Simulation summary

* In3VO6 [Ia-3], (111) surface, on: cation: r2SCAN+U (remark: with the H2O and NH3 split) relative energy of adsorption ΔEad(H2O) − ΔEad(NH3) at a surface metal or metalloid ion 0.45 eV
* La2Sn2O7 [P-1], (001) surface: r²SCAN (remark: with the H2O and NH3 split) relative energy of adsorption ΔEad(H2O) − ΔEad(NH3) at a surface metal or metalloid ion -0.39 eV